{"formula": "PdCoCrSrP3", "sg": "P2/c", "xc": "r2SCAN meta-GGA", "volume [Å³/atom]": 17.0}
{"formula": "Zn2Pt", "sg": "P-6m2", "case": "no spin", "xc": "r2SCAN meta-GGA", "volume [Å³/atom]": 14.6}
{"formula": "VRuAlO5", "sg": "P4/nmm", "xc": "r²SCAN+U", "net magnetic moment [μB/atom]": 0.00}
{"formula": "CaPb2Cd5O8", "sg": "I4/mmm", "xc": "r2SCAN meta-GGA", "net magnetic moment [μB/atom]": 0.00}
{"formula": "Bi4Mn2MgCaCs2", "sg": "P42/mcm", "xc": "r2SCAN meta-GGA", "density [g/cm³]": 5.80, "cohesive energy [eV/atom]": 2.49, "states at Fermi level [per eV per atom]": 0.388}
{"formula": "MnVSb", "sg": "P4/nmm", "xc": "r²SCAN+rVV10", "largest atomic moment [μB]": 3.89, "magnetisation [T]": 0.00, "size of the spin polarisation at Fermi level [%]": 0.00, "lead of parallel spins over the best other order [meV per magnetic atom]": -140}
{"formula": "LaAlSiS5", "sg": "P21/c", "xc": "r²SCAN+rVV10", "volume [Å³/atom]": 21.2}
{"formula": "MoAlO4F", "sg": "C2/c", "xc": "G0W0 with the Bethe-Salpeter equation (from r²SCAN)", "remark": "estimated for the indirect exciton, with the direct one at 4.55 eV", "calculated optical gap by G0W0 and the Bethe-Salpeter equation [eV]": 4.43}
{"formula": "CuLiAsO4", "sg": "P42/m", "xc": "r²SCAN+U", "net magnetic moment [μB/atom]": 0.14}
{"formula": "Fe2CdTe4", "sg": "I-4", "xc": "r2SCAN meta-GGA", "largest atomic moment [μB]": 3.43, "magnetisation [T]": 0.00, "lead of parallel spins over the best other order [meV per magnetic atom]": -392}
{"formula": "AlCr2", "sg": "P-3m1", "case": "(0001) surface", "xc": "r²SCAN+rVV10", "surface energy [J/m2]": 2.60}
{"formula": "MoZn2O5", "sg": "C2/m", "xc": "r2SCAN meta-GGA", "formation energy [eV/atom]": -1.86}